crystal & system & theory & nearest surface Mo distance from adsorbate N [Å] \\
\hline
N adatom on Mo(110) at an initial EtCp coverage of 2.3 nm⁻² & simulation cell of 1.75 nm² in the surface plane & rev-vdW-DF2 & 1.95 \\